| compound | symmetry | method | result |
|---|---|---|---|
| NbIr₂B₂ | #160 | r2SCAN, with independent particles | optical constant k of the film at 193 nm 2.45; index of refraction of the film at 193 nm 1.75; film thickness required to reach an optical density of 3 at 193 nm 43 nm |
| TiWB₂ | #38 | r2SCAN, with independent particles | optical constant k of the film at 193 nm 2.28; index of refraction of the film at 193 nm 2.00; film thickness required to reach an optical density of 3 at 193 nm 46 nm |
| Ca₃La₆BiP₂S₆ | #148 | r2SCAN, with independent particles | optical constant k of the film at 193 nm 1.80; index of refraction of the film at 193 nm 2.10; film thickness required to reach an optical density of 3 at 193 nm 58 nm |
| SrLaNiH5 | P21/c | r2SCAN with the gap of HSE06, with independent particles | optical constant k of the film at 193 nm 1.19; index of refraction of the film at 193 nm 2.02 |
| Fe4Pd5 | I4/mmm | r2SCAN, with independent particles | optical constant k of the film at 193 nm 1.68; index of refraction of the film at 193 nm 1.07 |
| SrTa₂N₄ | #14 | r2SCAN with the gap of HSE06, with independent particles | optical constant k of the film at 193 nm 1.22; index of refraction of the film at 193 nm 2.21 |
| Bi2OF4 | R-3m | r2SCAN with the gap of HSE06, with independent particles | optical constant k of the film at 193 nm 0.73; index of refraction of the film at 193 nm 2.35 |
| BaBiO₂I | #63 | r2SCAN with the gap of HSE06, with independent particles | optical constant k of the film at 193 nm 1.44; index of refraction of the film at 193 nm 2.65 |
| YAg₃OCl₄ | #129 | r2SCAN with the gap of HSE06, with independent particles | optical constant k of the film at 193 nm 0.85; index of refraction of the film at 193 nm 2.41 |
| SiS2 | I-42d | r2SCAN with the gap of HSE06, with independent particles | optical constant k of the film at 193 nm 0.70; index of refraction of the film at 193 nm 2.30 |